tetragonal Ho$_{5}$Ga$_{3}$ (P4/ncc); r²SCAN; net moment without 4f moments 0.00 μB per formula unit
C8H12N2O3 (P21); r²SCAN+rVV10; distance to the next valence band 0.00 eV
tetragonal SrCaFeO$_{4}$ (I4mm); r²SCAN+U; nearest neighbours (Fe–O) 1.90 Å; nearest neighbours (Ca–O) 2.38 Å; nearest neighbours (Sr–O) 2.38 Å
monoclinic U$_{2}$O$_{3}$Br$_{4}$ (C2/m); r²SCAN+rVV10 shifted to the HSE06 gap; refractive index at 589 nm (along b) 1.95; refractive index at 589 nm (at 31° from c) 1.96; refractive index at 589 nm (at 13° from a) 2.17
Sr2Ca3As4 (P21/c); r²SCAN+rVV10; electron density of states mass 4.6 m_e; effective density of conduction states at 300 K 2.5e+20 per cm³; distance to the next conduction band 0.00 eV; hole mass 0.85 m_e; hole density of states mass 1.5 m_e; effective density of valence states at 300 K 4.6e+19 per cm³
hexagonal HfTiSn (P$\bar{6}$2m); r²SCAN; quadrupole coupling size (Ti) 8.83 MHz; highest NQR line (Ti) 1.83 MHz
tetragonal CaUPd$_{6}$ (P4/mmm); r²SCAN; volume 17.3 Å³ per atom
monoclinic Cs$_{3}$TlBr$_{4}$ (P2/c); r²SCAN+rVV10; electrons per atom (filled shells, Cs 5p) 6.0; band centre from the valence band top (filled shells, Cs 5p) -6.85 eV; electrons per atom (filled shells, Tl 6s) 2.0; band centre from the valence band top (filled shells, Tl 6s) -3.28 eV; electrons per atom (filled shells, Tl 6p) 0.8; electrons per atom (filled shells, Br 4p) 5.7
tetragonal PaPuN$_{2}$Se (I4mm); r²SCAN; mean electron mass 1.70 electron masses
NiIr2Pt (I-4m2), 193Ir Mössbauer spectrum; r²SCAN; mean isomer shift against Ir metal 0.08 mm/s
monoclinic Ti$_{4}$V$_{2}$C$_{3}$S$_{3}$ (C2/c); HSE; sizes of the largest moments within atomic spheres (V) 1.15 μB
tetragonal ordered Hf$_{0.5}$Ti$_{0.5}$Al (P4/mmm); r²SCAN; width of hyperbolic range 0.00 eV; mean interband ε2 from 800 to 2500 nm 27
SrLa4Au5 (P4/mmm); r²SCAN; colour CIELAB (L*) 84; colour CIELAB (a*) -8; colour CIELAB (b*) 21; colour CIELAB (C*) 23
SrPt4Ga6 (P-6m2); r²SCAN; plasma frequency 5.02 eV; rms Fermi velocity 6.60 ×10⁵ m/s; resistivity times mean free path 14.4 ×10⁻¹⁶ Ω m²; lowest plasma frequency 3.80 eV; highest plasma frequency 6.84 eV; resistivity times mean free path along best axis 8.75 ×10⁻¹⁶ Ω m²
triclinic Pb$_{2}$CoPoO$_{6}$ (P$\bar{1}$); r²SCAN+U; sizes of spin moments (with spin-orbit coupling, Co) 2.55 μB
tetragonal Mg$_{4}$Rh$_{3}$Ag (I4/mmm); r²SCAN; electrons per atom (filled shells, Rh 4d) 8.9; band centre from the Fermi level (filled shells, Rh 4d) -1.80 eV; electrons per atom (filled shells, Ag 4d) 9.9; band centre from the Fermi level (filled shells, Ag 4d) -5.44 eV
orthorhombic Sr$_{2}$BiMnSe$_{5}$ (Cmc2$_{1}$); r²SCAN+rVV10; nearest neighbours (Mn–Se) 2.39 Å; nearest neighbours (Bi–Se) 2.73 Å; nearest neighbours (Sr–Se) 3.12 Å
tetragonal PrNi$_{2}$Sb$_{2}$ (I4/mmm); r²SCAN; absorption of a small sphere in water (400 to 700 nm) 19 μm²/μm³; absorption of a small sphere in water (700 to 1350 nm) 6.1 μm²/μm³
tetragonal Nb$_{2}$Co$_{5}$GaB$_{2}$ (P4/mbm); r²SCAN; electrons per atom (filled shells, Ga 4p) 2.5; band centre from the Fermi level (filled shells, Ga 4p) -3.93 eV; electrons per atom (filled shells, B 2p) 2.7; band centre from the Fermi level (filled shells, B 2p) -4.53 eV
monoclinic CoAuS$_{2}$ (P2/c); r²SCAN; hole mass (at 19° from c) 0.12 m_e; hole mass (at 19° from the normal to the bc plane) 1.4 m_e; hole mass (along b) 5.0 m_e
Fe3NiRh2 (Cmmm); r²SCAN; field gradient Vzz (Ni) -6.07 ×10²¹ V/m²; field gradient's asymmetry (Ni) 0.04; quadrupole coupling size (Ni) 23.8 MHz; highest NQR line (Ni) 11.9 MHz
tetragonal Y$_{2}$RhCu (P4/mmm); r²SCAN; states at the Fermi level 0.59 per eV per atom
Heusler Au$_{2}$ZrIn; r²SCAN; electrons per atom (filled shells, Au 5d) 9.6; band centre from the Fermi level (filled shells, Au 5d) -5.51 eV; electrons per atom (filled shells, Zr 4d) 3.1; band centre from the Fermi level (filled shells, Zr 4d) -3.04 eV; electrons per atom (filled shells, In 5s) 1.2; band centre from the Fermi level (filled shells, In 5s) -6.85 eV
Ba2LaZn6 (P6/mmm); r²SCAN; mean Bader basin volume (Ba) 28.1 Å³; mean Bader basin volume (La) 26.7 Å³; mean Bader basin volume (Zn) 25.4 Å³